Calculated properties

| Compound | Symmetry | Case | Functional | Remark | Result |
|---|---|---|---|---|---|
| fragmentation of adsorbed Si3H8 into adsorbed SiH3SiHSiH3 and one hydrogen adatom on the Si-terminated (112) face of tetragonal WSi2 with silicon predeposited at an areal density of 9.6 atoms/nm² | - | surface cell area 1.24 nm² | RPBE//rev-vdW-DF2 | not checked against measurements; the surface itself rearranges | ΔE_rxn (species adsorbed separately) -1.16 eV |
| amorphous In-Ga-Zn oxide (In:Ga:Zn = 3:1:1) | - | O atom (neighbours In at 2.08 Å (which has 4 O), In at 2.21 Å (5 O), In at 2.32 Å (6 O), In at 2.34 Å (4 O); 3.19 Å from the defect) at an O vacancy holding one H (charge 0; as H on metal; the missing O was bonded to 1 In and 3 Zn; nearest metals Zn at 2.0 Å, Zn at 2.0 Å, In at 2.2 Å, Zn at 2.8 Å and In at 3.0 Å) | LAK on r²SCAN geometries | not checked against measurements; a learned potential made the glass; it may ionize in a larger cell; this form is never the stable one in HSE06 | isotropic hyperfine interaction constant of the ¹⁷O nucleus -126 MHz; principal value of A(¹⁷O) with the smallest magnitude -108 MHz; intermediate-magnitude ¹⁷O A-tensor principal component -108 MHz; ¹⁷O HFC tensor principal value of greatest magnitude -164 MHz |
| monoclinic HfO2(-111) hydroxylated to 2.3 bridged and 2.3 terminal OH groups/nm² | - | C atom (in C2H6Al; bonded to 3 H and Al) of the adsorbed product of the step O-H* + AlMe3 → O-AlMe2* + CH4, θ = 0.76 nm⁻² | r²SCAN on r²SCAN+rVV10 geometries | the product may have lower forms | atoms-in-molecules (AIM) charge on C in the ground state -0.69 e; net Bader charge of the core-ionized carbon atom, core-hole charge included -1.35 e; increase in the adsorbate's Bader electron population with the core hole (an overestimate of the charge transfer) 0.11 |
| H interstitial in amorphous Sn-Zn-O (Sn:Zn = 1:2) | - | 154-atom model no. 1, E_F = E_CBM, chemical potential from ½H2 | DD-PBE0 | a learned potential made the glass; not checked against measurements; includes a lasting rearrangement of the glass | formation energy of a hydroxyl with two nearby trapped electrons at the most stable site in charge state -1 -0.67 eV |
| 3C-SiC | F-43m | interstitial S, in the lowest form on its migration path | HSE06 hybrid DFT | depends on the cell's size; not checked against measurements | minimum principal component of the elastic dipole tensor for q = 0 (positive = expansive) 9.2 eV; P_2 (q = 0), elastic dipole tensor eigenvalue with P_1 ≤ P_2 ≤ P_3 (positive for expansion) 16.3 eV; largest eigenvalue of the defect force-dipole tensor at charge 0 (positive when the defect expands the lattice) 52.4 eV |
| bare tetragonal SrTiO3(001), SrO-ended | - | ordered monolayer of the sulfonic acid C6H6O3S (R-SO3H → RSO3* + H*, R = phenyl, H* on a surface anion), 3.3 molecules per nm², 1 per cell | r²SCAN+rVV10 on rev-vdW-DF2 geometries | this kind of calculation missed its lab check; such changes were mostly too negative | ΔWF upon coating (vacuum-level offset, band bending not included) 1.06 eV |
| bare ZrN(100) | - | ordered monolayer of the thiol C12H26S (R-SH → RS* + ½ H2, R = dodecyl), 4.77 molecules per nm², 1 per cell | rev-vdW-DF2 | this kind of calculation missed its lab check; such changes were mostly too negative | Φ_coated − Φ_uncoated 0.88 eV |
| clean β-Si3N4(0001) surface | - | surface Si atom (bonded to 4 N; 0.2 Å below the adsorbate-free surface's top heavy atom) beside reacted SF6 (split into F2S (on N) and 4 × F (on Si)), θ = 0.67 nm⁻² | HSE06 ΔSCF on r²SCAN+rVV10 geometries | its lab check passed, but had no case like this; the surface is metastable, as it has a lower form; other products may be lower | Si 2p3/2 core ionization energy (relative to the vacuum level of the surface with no adsorbate, calibrated using one experimental peak) 107.05 eV; ΔBE(Si 2p3/2) vs. the substrate peak 0.24 eV |
| Si–Si scission by HF(aq) at SiH2-Si in a Si(100) cluster model (edge site, H-terminated Si10 cage) | - | 1 M etchant, 3 more waters treated explicitly, associative channel | ωB97M-V/SMD//B3LYP-D4 | this method missed its lab check; in ωB97M-V/SMD it lies below a neighboring minimum, so is no barrier from that side | free energy of TS1 with respect to the isolated reactants at 25 °C (Si–F formation with 2 H transfers) 75.0 kJ mol⁻¹; Gibbs free energy of TS3 (H transfer) relative to the separated reactants at 25 °C 90.2 kJ mol⁻¹ |
| cubic zinc sulfide | - | interstitial Cl (Cl_i), ground-state configuration along the migration path | r2SCAN meta-GGA | not checked against measurements | one third of the trace of the isotropic elastic dipole tensor, Tr(P)/3, in the -1 charge state with the Fermi energy at the valence-band edge (positive if the defect expands the lattice) 13.4 eV |
| α-cristobalite SiO2(101) with 4.9 single silanols per nm² | - | Si atom (in C8H23OSb2Si2; bonded to 3 C and Sb; one of 2 alike) of the adsorbed product of the step O-Sb(OEt)2* + Sb(SiMe3)3 → O-Sb(OEt)(Sb(SiMe3)2)* + SiMe3(OEt) (earlier: Sb(OEt)3 binds at O-H and loses OEt as EtOH), coverage 0.61 per nm² | r²SCAN on r²SCAN+rVV10 geometries | the product may have lower forms; less sure, as electrons probably drifted into a level that the hole pulls down | net Bader charge of the core-ionized silicon atom, core-hole charge included 1.22 e; increase in the adsorbate's Bader electron population with the core hole (an overestimate of the charge transfer) 0.08 |
| Ru on W(110)-supported pseudomorphic bilayer Cu (one adatom) | - | - | DFT (PBEsol) | not checked against measurements; the adatom is metastable, as it's lower once it enters or rearranges the surface; it may sink or react before it hops; the adatom is partly embedded, or the surface buckles under it; probably depends on the cell's size; functionals disagree on its spin; the added element's arrangement is assumed | hopping barrier along the easiest diffusion direction 0.411 eV |
| an extra Bi atom in amorphous Ta4N | - | relaxed from the largest voids, mean over sites | r2SCAN meta-GGA | not checked against measurements; a learned potential made the glass | incorporation energy with respect to bulk Bi 1.11 eV |
| isolated Rh adatom at the A-type step (square microfacet) of Pd(111) | - | - | RPBE | the adatom is metastable, as it's lower once it enters or rearranges the surface; the slab's magnetism may be an artefact | step-foot site energy referenced to the terrace -0.918 eV |
| wz-CdS (P6_3mc) with I substituting on 6.25% of the S sites, 1.2×10²¹ cm⁻³ | - | periodic impurity array (q = 0), undoped r2SCAN+rVV10 latt. params., w/o SOC | r2SCAN meta-GGA | the same calculation in HSE06 missed its lab check | calculated carrier-induced bandgap shift at matched electron density (undoped host, uniform neutralising background) -0.037 eV; increase in the optical gap ΔE_g,opt (undoped host, equal electron density in jellium) 1.548 eV; electron effective mass from the plasma frequency (undoped host in jellium, same n) 0.507 m_e; Drude plasma frequency of the pristine host with the same electron concentration and a uniform compensating background 1.84 eV |
| proton bound to O at the head-to-tail 90° domain wall on (011) in polar orthorhombic (Pca21) Hf0.5Zr0.5O2 | - | a twin that exchanges b and c, by the operation (a,c,b), cations ordered in planes that alternate along a, charge +1, defect at (0.25, 0.75, 0.75) of the non-polar parent's cell, 3-fold O site, one defect per 75 Å² of wall, wall moving with oxygen staying in its cation tetrahedron | PBEsol on r²SCAN+rVV10 geometries | not checked against measurements; the periodic cell distorts the wall's potential step; the wall slides freely from some places; uncorrected for its images' field, which can attract the wall | overall barrier to wall passage through the defect, lower-barrier direction 0.368 eV; overall DW propagation barrier across the defect site (harder direction) 0.608 eV |